Simulation summary

Crystal & Symmetry & System & Method & Work function [eV] & experiment \\
\hline
La3Ag2In4(20-1) slab & C2/m & terminated by Ag over LaIn & r2SCAN & 3.52 & - \\
TiAs & P63/mmc & (10-11) surface, ending in As over Ti and As & r2SCAN & 4.39 & - \\
V12CrSi3(001) slab & Pmmm & terminated by half a plane of V over V2Si & r2SCAN & 3.74 & - \\
La2Pt3CuSi4(112) slab & P-4m2 & terminated by PtSi over La2PtCuSi2 & r2SCAN & 3.83 & - \\
hcp Co & P63/mmc & (0001) surface, ending in Co over Co & r2SCAN & 5.00 & work function 5.2 eV (single crystal, (0001) face, angle-resolved photoemission) \\
BaNiSn2Ge(112) slab & I4mm & terminated by Ni over BaSn2 & r2SCAN & 3.53 & - \\
AlTa7N8(331) slab & Fm-3m & terminated by 2 N over 4 Ta & r2SCAN & 4.09 & - \\
Rh2CrSn(112) slab & I4/mmm & terminated by Rh2CrSn over Rh2CrSn & r2SCAN & 4.49 & - \\
La3ZnO & Imma & (011) surface, ending in La over Zn & r2SCAN+rVV10 & 3.03 & - \\
ScIr3Si7(11-23) slab & R-3c & terminated by Si over Sc & r2SCAN & 4.56 & - \\
CrGa & R-3m & (10-11) surface, ending in 2 Ga over CrGa2 & r2SCAN & 4.52 & - \\
Fe3Co & Cmcm & (001) surface, ending in Fe3Co over Fe3Co & r2SCAN & 4.92 & - \\
TaW & Pm-3m & (100) surface, ending in half a plane of Ta over W & r2SCAN & 3.60 & - \\
tetragonal BaNi2As2 & I4/mmm & (103) surface, ending in Ni over As & r2SCAN & 3.57 & - \\
TiTaC2(10-11) slab & R-3m & terminated by half a plane of Ti over C & r2SCAN & 2.82 & - \\
MnCoGa2(001) slab & P4/mmm & terminated by half a plane of Mn over Ga & r2SCAN & 3.79 & - \\